DFT results

When a 2:1 mixed CH3/OH monolayer on −1% strained Ge(111) is calculated with r²SCAN, the ionization energy I is 3.85 eV. When Pb7PtI16 (P-1) is calculated with rev-vdW-DF2, the ρ is 6.11 g/cm^3 and the energy above the convex hull of competing phases is 34 meV per atom. We ran r²SCAN+U, scaled to measurement on defect chalcopyrite CdAl2Se4 (ion: Mn2+) and found that its r²SCAN+U emission energy E_em of Mn²⁺ is 2.20 eV. When SiHF2–N(C(C)(C)C)C(C)(C)C (T = 200 °C) is calculated with B3LYP-D3(BJ), the transition-state energy on oxide is 0.16 eV and the reaction energy on oxide is -1.10 eV. When a 4H-SiC sample with 10^18 aluminum impurity atoms per cubic centimeter, grown at an anion share of 1 and a temperature of 1600 °C is calculated with HSE06 with PBEsol spin-orbit shift and charged-cell correction, the acceptor level above the valence band maximum is 0.213 eV. When Si: silicon with 1 P added and 3 Si removed, in charge state −1, structure b2b4ca is calculated with PBEsol, the total energy change from the initial state is -0.46 eV. We ran hybrid DFT (HSE06) on Cd4SiS6 (Cc, No. 9) and found that its computed band gap is 2.58 eV. When it is measured, the band gap is 2.75 eV (monoclinic). We ran DFT (r2SCAN) on Ca6AlSbO2(100) (Fm-3m, No. 225) and found that its surface formation energy is 0.91 J/m^2. When CdZrF6 (R-3) is calculated with hybrid DFT (HSE06), the computed minimum direct energy gap is 8.52 eV. We ran r²SCAN+rVV10 on PbTi2SnO6 (R-3) and found that its ρ is 5.57 g/cm^3, its energy above the convex hull of competing phases is 47 meV per atom and its E_coh is 5.92 eV/atom. We ran RPBE on the (10-10) surface of BaRu3Si2 (P6/mmm) and found that its DFT (RPBE) adsorption energy for N* is -0.49 eV. When RhPdCuSn (I-4m2, No. 119) is calculated with DFT (r2SCAN), the E_f is -0.38 eV/atom. When Li2Pt(11-20) (P6/mmm, No. 191) is calculated with DFT-PBE, the surface formation energy is 0.88 J/m^2. When TlInCl4 (I-42m, No. 121) is calculated with r²SCAN+rVV10, the E_f is -1.34 eV/atom. We ran DFT (r2SCAN) on ordered Cd0.5Zn0.5Te (I-42d, No. 122) and found that its mean atomic volume is 31.7 Å3/atom. We ran DFT (r2SCAN) on Pt3GaTe2(0001) (P6_3/mmc, No. 194) and found that its surface formation energy is 0.10 J/m^2. We ran DFT (r2SCAN) on Li3Mg2SbTe2 (I-4m2) and found that its ρ is 3.49 g/cm^3, its energy above the convex hull of competing phases is 14 meV per atom and its E_coh is 2.87 eV/atom. We ran DFT-PBEsol on the TiC/HfO2/SiO2 structure (t_HfO2 = 2.1 nm, t_SiO2 = 0.5 nm) whose cap plane contains 2 Zr, oxygen plane 3 empty site(s), contact plane 4 empty site(s) and second plane 2 N plus 1 O and found that its interface separation work (W_sep) is 9.48 J/m^2. When CdAl2O(BO3)2(10-14) (R32, No. 155) is calculated with r²SCAN+rVV10, the ionisation potential (IP) with the slab's exchange-correlation functional is 7.80 eV and the EA (slab functional) is 3.54 eV. When Tc3Pt (Pm-3m) is calculated with r²SCAN+rVV10, the E_f is -0.14 eV/atom. We ran DFT (r2SCAN) on Hf4CS(0001) (R3m, No. 160) (another cut) and found that its surface formation energy is 1.90 J/m^2. When PtZnSn (F-43m, No. 216) is calculated with DFT (r2SCAN), the magnetic moment is 0.00 μB/atom. When cubic PbZrO3(100) is calculated with HSE06, with the vacuum from r²SCAN+rVV10, the HSE06-calculated ionization energy (IE) is 5.89 eV and the electron affinity (EA) from the HSE06 hybrid functional is 2.40 eV. When Sc3AgN (Pm-3m) is calculated with DFT (r2SCAN), the magnetic moment is 0.23 μB/atom.